Calculated properties

- dissociation of adsorbed CHNHC into adsorbed CHNC and H on Ru(10-11): optB88-vdW//rev-vdW-DF2 (remark: not checked against measurements) energy of reaction with all species adsorbed separately -0.07 eV
- SiBr(a) + H(a) → HBr(a) + Si(a) on Mo(321): RPBE//rev-vdW-DF2 (remark: not checked against measurements) energy of reaction with all species adsorbed separately 0.84 eV